Formula & Symmetry & Case & Functional & Calculated smallest direct gap [eV] \\
\hline
BaZnCl4 & Pbcn & (001) surface, 10.2 Å film & r²SCAN & 5.521 \\
Sb₃ScSe₄Te₂ & Cm & - & HSE06 & 1.264 \\
HfRb₄Te₄ & I-42m & (110)-oriented surface, 15.7 Å thin film & HSE06 & 3.024 \\
ReTe₂ & P-1 & nanosheet, 1 ML & HSE12 & 1.896 \\
AgCs₃F₄ & Immm & (100)-oriented surface, 4.0 Å thin film & HSE06 & 3.683 \\
H₆Rb₃Rh & Fm-3m & - & HISS & 5.200 \\
AlCl₆Fr₂Na & Fm-3m & (110)-oriented surface, 7.3 Å thin film & PBEsol & 3.914 \\
I₂PdSe & P-1 & (110)-oriented surface, 10.7 Å thin film & LDA & 0.637 \\